With HSE06, we obtain for the Rb₂HgO₂(110) surface in I4/mmm, no. 139 (5.8 Å film) a computed band gap of 3.41 eV. Calculations on a sheet of Sc2CF2 in R-3m (2 layers) with vdW-DF3-opt1 yield an ionization energy of 5.26 eV. Calculations on a neutral B interstitial in Au3In4 in C2/m (28-atom cell, Au-rich) with PET-MAD-S 1.6 (machine-learned potential) (remark: doubtful) yield a formation energy of 2.57 eV. With r2SCAN, we obtain for the (001) surface of NaIn2I3 in Immm (7.2 Å film) a surface energy of 0.14 J/m². Calculations on the Cd₂OSe(100) surface in Pnma, no. 62 (15.0 Å film) with SevenNet-l3i5 (machine-learned potential) yield a surface energy of 0.36 J/m². Calculations on Te replacing I (site 2 of 3) in tin(II) iodide in C2/m, no. 12 (1 in 18) with rVV10 yield a lattice constant a of 14.31 Å, a lattice constant b of 4.493 Å, a lattice constant c of 10.85 Å, a mean distance from the doped site to its 2 nearest neighbours of 3.069 Å and a change in volume per atom of -1.867 %. With TASK, we obtain for the Y₂RhSn(100) surface in P2₁/m, no. 11 (5.8 Å film) a density of states within about 0.2 eV of the Fermi level of 0.626 states/eV per atom. With r2SCAN, we obtain for a neutral vacant Co site (site 2 of 2) in Co₂Pt in Pnma, no. 62 (24-atom cell) a density of states within about 0.4 eV of the Fermi level of 0.813 states/eV per atom, a spin polarisation near the Fermi level of -70.79 %, a net spin moment of the cell of 32.72 μB and a largest spin moment on one atom of 2.154 μB. With r2SCAN+D4, we obtain for a neutral vacant P site (site 3 of 4) in In₈P₄As₃Sb in P3m1, no. 156 (48-atom cell, from the pure elements) (remark: doubtful: it includes the strain energy of another functional's geometry) a formation energy of 2.81 eV. Calculations on neutral antisite Ga on the Mn sublattice in TaMn₄Ga in F4̄3m, no. 216 (24-atom cell, from the pure elements) with MACE-MPA-0 (machine-learned potential) yield a formation energy of 0.27 eV. With r2SCAN, we obtain for Cs2AlF5 in P4/mmm an elastic constant C33 of 84.62 GPa, an elastic constant C44 of 19.53 GPa, a Poisson's ratio (Hill average) of 0.257, a longitudinal speed of sound in a polycrystal of 3.672 km/s, a transverse speed of sound in a polycrystal of 2.099 km/s and an elastic Debye temperature of 252.6 K. Calculations on Bi replacing Nb (site 1 of 2) in Hf₂ZrNb₂S₁₀ in P3m1, no. 156 (1 in 6) with r2SCAN (remark: doubtful: it includes the strain energy of another functional's geometry) yield a substitution energy of 2.79 eV. Calculations on Ta replacing Ti in Ti₂FePt in P4/mmm, no. 123 (1 in 16) with r2SCAN yield a density of states within about 0.4 eV of the Fermi level of 0.790 states/eV per atom. With r2SCAN, we obtain for Co replacing Ru (site 2 of 2) in RuCu₃O₆ in R3̄, no. 148 (1 in 4) a lattice constant a of 8.697 Å, a lattice constant c of 9.053 Å, a mean distance from the doped site to its 6 nearest neighbours of 1.920 Å and a change in volume per atom of -1.788 %. Calculations on neutral antisite Ta on the Ti sublattice in Ta₂TiC₃ in P3̄m1, no. 164 (48-atom cell) with PBEsol yield a density of states within about 0.4 eV of the Fermi level of 0.311 states/eV per atom. Calculations on TaV₃Cr₂Co₂ in I4mm, no. 107 with PBEsol yield a density of states within about 0.4 eV of the Fermi level of 1.006 states/eV per atom, a spin polarisation near the Fermi level of 14.28 %, a shear modulus (Hill average) of 70.75 GPa, a Young's modulus (Hill average) of 192.3 GPa, a largest spin moment on one atom of 0.719 μB and an energy of mixing from Ta2CrCo and V2CrCo in the P4/mmm structure of 27.63 meV/atom.